First-principles data

Calculations on the band of the O-H stretch of OH bonded to Si (one mode per cell) at the reacting site after the step O-H* + MoO2Cl2 → O-MoO2Cl* + HCl on Si(100)-(2×1), with one OH and one H on each dimer, and every OH on the same side of the row (1.2 nm² cell) with r²SCAN+rVV10 (remark: the product may have lower forms) yield a harmonic wavenumber of 3782 cm-1, an anharmonic wavenumber (Morse estimate) of 3593 cm-1 and a harmonic wavenumber with D in place of H of 2754 cm-1. With DFT-PBEsol, we obtain for the band of the O-H stretch of OH bonded to Si (2 modes per cell) at the reacting site before the step O-H* + SiH2I2 → O-SiH2I* + HI on amorphous SiO2 with 4.1 OH/nm² (cell covering 1.5 square nanometres) (remark: such values missed their lab check in r2SCAN+rVV10; one small patch, and a learned potential made the glass) a harmonic wavenumber (intensity-weighted mean) of 3742 cm-1. Calculations on a Mg_{Si} center in beta-trisilicon tetranitride [P6_3/m, No. 176] (charge 0, Cs symmetry, local vibrational mode: the 4th highest of 6, mostly of atoms other than the defect's Mg, in a phonon gap) with DFT (r2SCAN) (remark: its lab check passed, but had no case like this; a nearby empty level may soften the modes too much) yield a harmonic wavenumber of 826 cm-1, a harmonic wavenumber (²⁶Mg in place of ²⁴Mg at the defect's Mg) of 824 cm-1 and a harmonic wavenumber (¹⁵N in place of ¹⁴N at an N 1.96 Å from the defect's Mg) of 810 cm-1. Calculations on Si_{Hf}–N_{i} in m-hafnium(IV) oxide (charge +3, C1 symmetry, local vibrational mode: the 3rd highest of 4) with PBEsol at r²SCAN's lattice (remark: its lab check passed, but had no case like this; may lie within the host's longitudinal optical band) yield a harmonic wavenumber of 831 cm-1. Calculations on a Si_{C} center in 4H-carborundum (4H polytype, charge +1, nearly C3v symmetry, local vibrational mode: the only one, in a phonon gap) with PBEsol at r²SCAN's lattice (remark: its lab check passed, but had no case like this; may depend on the cell's size and k-points) yield a harmonic wavenumber of 649 cm-1. With RPBE at r²SCAN's lattice, we obtain for C_{Al}–Mg_{Al} in α-aluminum(III) oxide [R-3c, No. 167] (charge 0, C1 symmetry, local vibrational mode: the 3rd highest of 3, mostly of atoms other than the defect's C) (remark: its lab check passed, but had no case like this) a harmonic wavenumber of 1032 cm-1.